Calculated properties

AgCuAl3 in P-3m1 was studied in DFT-r2SCAN, where its lattice parameter along the a axis equals 4.225 Å and its c-axis lattice parameter equals 10.42 Å. A sodium substitutional on strontium in SrIrGe2 in C2/c (site fraction 1/8) was studied in DFT-r2SCAN, where its lattice parameter along the a axis equals 4.516 Å, its unit cell dimension b equals 17.41 Å, its c-axis lattice parameter equals 4.298 Å, its average nearest-neighbor distance at the 15-coordinate dopant site equals 3.357 Å and its change in cell volume per atom equals -0.819 %.